DFT results

crystal	space group	system	method	remark	result
α-cristobalite SiO2(101) slab bearing 4.9 single silanols (≡Si-OH) per square nanometer of surface	-	band of the bend of OH bonded to Si (the higher in wavenumber of 2 such; one mode per cell) at the reacting site after the step O-H* + SiMe3(NEt2) → O-SiMe2(NEt2)* + CH4, 1.6 nm² cell	r2SCAN+rVV10	such values missed their lab check in r2SCAN+rVV10; the product may have lower forms	harmonic wavenumber 1268 cm-1
monoclinic BiSbTe3	#10	argon interstitial defect (Ar_{i}), an ordered alloy	DD-RSH-CAM	-	distance from the Ar atom to its nearest neighbour, Te (charge 0) 3.18 Å
one Br atom on free-standing monolayer h-BN with a single B vacancy whose 3 rim atoms are replaced by O	-	where it lands	r2SCAN+rVV10	-	distance from the sheet's mid-plane 2.72 Å; Bader charge of Br -0.23 e; magnetic moment in the PAW sphere of Br 0.51 μB; shortest distance from the guest Br to the sheet's N 2.70 Å; largest displacement of an atom of the sheet 0.04 Å; net spin moment 1 μB
a-InGaZnO (In:Ga:Zn = 2:1:3)	-	O atom (bonded to 3 In and 2 Zn; 2.65 Å from the defect) at an O vacancy holding one H (charge -1; as H on metal; the missing O was bonded to 1 In and 3 Zn; nearest metals In at 1.6 Å, Zn at 2.0 Å, Zn at 2.0 Å, Zn at 2.2 Å and Zn at 3.1 Å)	HSE06 on r2SCAN geometries	such values missed their lab check; a learned potential made the glass; it may ionize in a larger cell; metals trap two of the electrons, and in HSE06 such forms are almost never as stable as charge +1	quadrupole coupling C_Q of ¹⁷O -2.62 MHz
borophosphosilicate glass (BPSG) with 3 B and 2 P atoms per 14 Si atoms (Si28B6P4O75 cell)	-	reaction B-O + HBr → B-Br + H-O of one molecule with one B-O bond, at one 1.38 Å bond picked as typical, with the attacked B bonded to 3 O, and the leaving O to 1 B and 1 P at an angle of 142° to the bond	PBE0-D3(BJ) on r2SCAN+rVV10 geometries	the same calculation in r2SCAN+rVV10 missed its lab check on reaction energies; the glass is a bond-switching model	reaction energy (from the free gas and the empty glass, negative if favourable) 0.87 eV
hydrogen-passivated Si(100)-2×1 surface with one H bonded to each dimer Si atom	-	reaction Si-H* + SiH2(NHtBu)2 → Si-SiH2(NHtBu)* + tBuNH2 (ligand exchange on a hydrogen-ended surface), 1.18 nm² cell	HSE06-D3(BJ)//r2SCAN+rVV10	not checked against measurements	adsorption energy before reaction (negative if bound) -0.71 eV; reaction energy (from the separated reactants to the separated products) 0.03 eV; reaction energy (from the separated reactants to the separated products, at the best site found) -0.06 eV; reaction energy (from the separated reactants to the adsorbed products, before desorption) -0.30 eV; desorption energy of the gaseous product 0.33 eV
polar o-Hf0.25Zr0.75O2 with 12.5% of the cations replaced by Al and 3.12% of the O sites left vacant as compensation	-	stress-free, one quasi-random Zr21Hf7Al4O62 cell	LDA	not checked against measurements; a more distorted form of the stress-free polar phase is lower	lattice constant a 5.168 Å; lattice constant b 4.975 Å; lattice constant c 5.014 Å
aluminum nitride	-	calcium-hafnium pair (Ca_{Al}–Hf_{Al}), charge 0, atom: Hf with 5 N at 1.98 to 2.84 Å, part of the defect	HSE06 ΔSCF on r2SCAN geometries	such values missed their lab check, which had only other elements; the frozen core may make Hf's shifts 10 to 20% too large	core-level Hf 4f binding-energy shift (relative to Hf on Al's site at charge +1) -0.77 eV
protolysis reaction RhCl3(g) + (CH3)3CNH2(g) → Rh((CH3)3CNH)Cl2(g) + HCl(g)	-	-	r2SCAN-D4//ωB97X-D3(BJ)	the same calculation in ωB97M-V missed its lab check on activation energies; a ground state's spin is unsure	activation enthalpy at 298 K (from separated reactants, singlet path) -37.9 kJ/mol
reaction HfCp2Cl2* → Hf(cyclo[CCHCHCHCH])CpCl2* + H* on Hf/N-terminated HfN(100)	-	-	rev-vdW-DF2	the barrier may be too low, as DFT didn't follow the whole path	C-H distance in the transition state (breaking bond) 1.46 Å; magnitude of the transition state's imaginary frequency (rigid slab) 414 cm-1; net Bader charge on the adsorbate in the transition state -1.27 e; zero-point correction to the forward barrier -0.14 eV
(Mg, Si)-codoped w-Al0.67Sc0.33N with Mg on 2.08% and Si on 2.08% of cation sites	-	stress-free, one quasi-random Al30Sc16SiMgN48 cell	GGA-PBEsol	the same calculation in r2SCAN+rVV10 missed its lab check	optical permittivity perpendicular to c 5.39; optical permittivity along c 5.72
HF2⁻ attack on a SiF3-Ge(GeH3)3 cluster representing SiGe with Si–Ge bond rupture in aqueous medium	-	3 further explicit waters, etchant at 1 mol/L, associative path	PBE0-D3(BJ)/SMD//B3LYP-D4	this method missed its lab check; rough, as its top isn't a saddle; ωB97M-V's barriers for Ge and SiGe are far above those from measured etch rates	Gibbs energy barrier at 25 °C (largest rise from the reactants or any minimum reached first) 35.0 kJ/mol; log10 of the Eyring rate per bond in s⁻¹ (25 °C, 1 mol/L of etchant) 6.7